Pt4HfSe9Te (No. 156), neutral vacant platinum site (site 2 of 4), 45-atom cell, from the pure elements by rVV10 -> E_form 2.63 eV
ordered AgInSe1.25S0.75 (No. 1) by MS1 -> computed band gap 0.61 eV
CrAs2 (No. 34) by r2SCAN meta-GGA -> max. atomic spin moment ms 2.621 μ_B
ordered Ga0.8Al0.2P0.8As0.2 (No. 119), (100) slab, 5.8 Å film by r2SCAN meta-GGA -> E_vac − E_VBM 5.53 eV
Al7Ti (No. 12) by HSE06 hybrid DFT -> N(E) within ~0.4 eV of EF 0.403 states/eV per atom
IrTa8 (No. 139), (110) slab, 13.7 Å film by PET-OMAD-S (machine-learned potential) -> γ_surf 2.87 J/m²
Cu15Ni (No. 187), neutral vacant copper site (site 2 of 5), 48-atom cell, Cu-rich by DFT (PBEsol) -> E_form 1.27 eV
VNbCSn (No. 187), (11-20) slab, 4.7 Å film by HSE12 -> work function 3.88 eV
Zr2MnIn2S6 (No. 12) by HSE06 hybrid DFT (remark: not the ground state) -> max. atomic spin moment ms 4.548 μ_B
hexagonal Gd2O2S (P-3m1), (11-20) surface, 7.6 Å film by r2SCAN meta-GGA -> max. atomic spin moment ms 6.902 μ_B
Mo2SSe2Te (Cm) by HSE06+D3 -> computed band gap 1.25 eV
Sc2BiY5O12 (No. 1) by r2SCAN meta-GGA -> crystal density 5.395 g/cm³, mean nearest-neighbor separation 2.157 Å, unit cell dimension a 6.601 Å, b 6.609 Å, c-axis lattice parameter 6.613 Å, average distance from Y to its 6 nearest neighbors 2.289 Å
SrNbIr2Al (I-4m2), neutral Al-on-Nb antisite, 25-atom cell by r2SCAN meta-GGA -> N(E) within ~0.4 eV of EF 0.633 states/eV per atom
ordered PtS1.6Se0.4 (No. 164), arsenic incorporated on the selenium sublattice, 1 in 6 by PET-OMat-S+D3(BJ) (machine-learned potential) -> substitutional energy 0.39 eV
ordered In0.5Ga0.5S0.5Se0.5 (No. 12), germanium incorporated on the gallium sublattice, 1 in 6 by r2SCAN+D3(BJ) -> computed largest Eg near the Fermi energy 0.499 eV, computed occupied-unoccupied gap 0.137 eV
NbHf4C4 (No. 87), neutral neon at an interstitial site, 36-atom cell, from the pure elements by r2SCAN meta-GGA -> E_form 3.90 eV
AlCu3Ag2, slab cut parallel to the (001) plane, about 13 Å thick (on the ordered crystal's own axes) by r2SCAN meta-GGA -> work function 4.72 eV
TiSrF6 (No. 166), (11-20) slab, 3.6 Å film by r2SCAN meta-GGA -> electron affinity (EA) 4.35 eV
GaIn2NaI4 (No. 10) by DD-RSH-CAM -> computed largest Eg near the Fermi energy 1.810 eV, computed occupied-unoccupied gap 1.810 eV
zinc-blende InP (F-43m), Mo substituting for In, 1 in 16 by DFT (PBEsol) (remark: doubtful: a missing or small moment may come from starting with too little spin, or none) -> total spin moment ms of the cell 1 μ_B, max. atomic spin moment ms 0.519 μ_B
VW2Ge3Si3 (I4mm), (110) surface, 4.6 Å film by DFT (PBEsol) -> work function 4.56 eV
In2Pd (No. 140), neutral indium-on-palladium antisite, 24-atom cell, Pd-rich by GAM (remark: doubtful: it includes the strain energy of another functional's geometry) -> E_form 2.72 eV
Ni6Pd2CoFe3 (No. 6) by EV93 -> N(E) within ~0.4 eV of EF 0.756 states/eV per atom, spin polarization ratio near the Fermi energy -59.41 %, max. atomic spin moment ms 3.024 μ_B
Al2MoZr3N2 (No. 156), hafnium incorporated on the zirconium sublattice (site 1 of 3), 1 in 12 by SOGGA11 -> N(E) within ~0.4 eV of EF 0.457 states/eV per atom